Al3Ga2InN6 in P1
functional: PET-OMAD-S (machine-learned potential)
E_form: -0.92 eV per atom

Ta3WSi2C6 in P3m1
functional: r2SCAN
E_form: 0.04 eV per atom

Se5Ti in Cmcm, (010) in-plane biaxial strain of +1.2%
functional: r2SCAN+D3(BJ)
largest Ti–ligand distance in the first coordination shell: 2.674 Å
strain perpendicular to the (010) plane: -0.418 %

Pb2S5Se2Zn5 in R3m
functional: HSE06
computed smallest valence-to-conduction band gap at the same k-point: 1.830 eV

UAuSb2 in P4/nmm
functional: PBEsol
computed bandgap: 0.00 eV

CoHfNiSi2 in Cccm, (001) biaxial strain, ε_∥ = +2.4%, ε_⊥ = 0
functional: r2SCAN
density of states N(E) averaged over approximately E_F ± 0.2 eV: 0.569 states/eV per atom
strain energy per atom: 21.23 meV per atom
mean in-plane stress σ_∥ (positive = tensile): 10.27 GPa

rock-salt niobium(III) nitride
functional: HSE06
remark: doubtful
density of states N(E) averaged over approximately E_F ± 0.2 eV: 0.391 states/eV per atom

AgAl4NiRu2 in P4mm
functional: PET-OMat-S (machine-learned potential)
Voigt–Reuss–Hill shear modulus: 65.09 GPa
VRH-averaged elastic modulus E: 169.1 GPa
elastic constant C11: 234.9 GPa
elastic constant C12: 104.1 GPa
elastic constant C13: 116.8 GPa
elastic constant C33: 149.8 GPa